When In3Ga2P2As3 (space group Cm) is calculated with r2SCAN+D3(BJ)-ATM, the mean electron mass is 0.05 m_e. We ran v2-sregTM on rutile VO2 (space group P42/mnm) and found that its density of states within about 0.4 eV of the Fermi level is 0.488 states/eV per atom, its spin polarisation near the Fermi level is 96.15 % and its largest spin moment on one atom is 1.056 μB. When a slab cut parallel to the (10-10) plane of Au2MgCa (about 9 Å thick (on the ordered crystal's own axes), with Pd for the outermost Au) is calculated with r²SCAN, the work function is 3.2 eV. When Se_{N} in 3R beta-CuCNS (space group R3m) (1 in 13) is calculated with r²SCAN, the substitution energy is 3.1 eV. We ran vdW-DF3-opt1 on a (10-10)-oriented surface of Sn3CdSe4 (space group R-3m) (6.0 Å film) (remark: doubtful: it includes the strain energy of another functional's geometry) and found that its surface energy is 0.5 J/m2. We ran SevenNet-0 (machine-learned potential) on Cl substituting for F in Rb2ZrF6 (space group P-3m1) (1 in 18) and found that its substitution energy is 2.1 eV. We ran r²SCAN on Ge_{Si} (site 3 of 3) in Pt3RhCa2Si4 (space group C222) (1 in 12) and found that its substitution energy is 0.4 eV. We ran r2SCAN+rVV10 on a (110)-oriented surface of ZnRh2Mo (space group P4/mmm) (7.9 Å film) and found that its work function is 4.8 eV. We ran r2SCAN+D4 on V_{Cs}^0 in CuNa2CsO2 (space group I4/mmm) (30-atom cell) and found that its net spin moment of the cell is 1 μB and its largest spin moment on one atom is 0.102 μB. We ran r²SCAN on La4Te3S (space group R-3m) and found that its energy of formation is -2.0 eV/atom. When a (100)-oriented surface of ZnSiO3 (space group Pnma) (9.8 Å film) is calculated with r2SCAN+rVV10, the ionization energy is 6.7 eV. We ran r2SCAN+rVV10 on Ga_{Ge} (site 2 of 3) in TiGe3O8 (space group Pmmm) (1 in 9) and found that its substitution energy is 1.3 eV. When a (110)-oriented surface of AgAu8 (space group I4/mmm) (12.2 Å film) is calculated with GGA-PBEsol, the calculated band gap is 0.0 eV. We ran HISS on a two-dimensional (2D) nanosheet of ZrSn2F8 (space group C2/m) (2 layers) and found that its calculated band gap is 5.9 eV. We ran HSE on Ge_{Ga} in Ga2Zr5C3 (space group C2/m) (1 in 6) and found that its density of states within about 0.4 eV of the Fermi level is 0.231 states/eV per atom. We ran HSE on a neutral Au-on-Ru antisite (site 2 of 3) in Ru5AuGa6 (space group Immm) (24-atom cell) and found that its density of states within about 0.4 eV of the Fermi level is 0.171 states/eV per atom. We ran r2SCAN-L on a neutral N interstitial in Pt3Ag4 (space group R3) (28-atom cell, Ag-rich) (remark: doubtful: it includes the strain energy of another functional's geometry) and found that its defect formation energy is 2.5 eV. When Pt4NiPd4 (space group I4/mmm) is calculated with PET-OMat-S (machine-learned potential), the shear modulus (Hill average) is 52.88 GPa, the Young's modulus (Hill average) is 145.7 GPa, the elastic constant C11 is 299.3 GPa, the elastic constant C12 is 128.2 GPa, the elastic constant C13 is 174.9 GPa and the elastic constant C33 is 232.5 GPa. We ran PET-OMat-S (machine-learned potential) on Cu4NiZr (space group F-43m) and found that its shear modulus (Hill average) is 50.79 GPa, its Young's modulus (Hill average) is 135.9 GPa, its elastic constant C11 is 208.1 GPa, its elastic constant C12 is 106.3 GPa, its elastic constant C44 is 50.73 GPa and its Poisson's ratio (Hill average) is 0.338. When a neutral Mo-on-W antisite in WMo5N3 (space group P3m1) (36-atom cell, from the pure elements) is calculated with PET-OMAD-S (machine-learned potential), the defect formation energy is -0.3 eV. We ran HSE12 on a sheet of V2MnBr6 (space group C2/m) (2 layers) (remark: not the ground state) and found that its ionization energy is 6.9 eV. When P_{Te} in GaAg3Te4 (space group I-42m) (1 in 16) is calculated with LDA, the density of states within about 0.4 eV of the Fermi level is 0.582 states/eV per atom. We ran r²SCAN on a (110)-oriented surface of InAg2Zr (space group P4mm) (9.0 Å film) and found that its mean distance to the nearest neighbour is 2.863 Å, its distance between the film's outermost nuclei is 7.197 Å and its shortest distance between two atoms is 2.814 Å. When a (111)-oriented surface of Rh6Ti2B (space group Fm-3m) (4.5 Å film) is calculated with GGA-PBEsol, the density of states within about 0.2 eV of the Fermi level is 1.343 states/eV per atom.